DFT results

formula; space group; method; lowest q = 0 optical phonon frequency ν_opt (minus sign if imaginary) [cm-1]
BaSeO4; I41/amd; DFT (r2SCAN); 62.89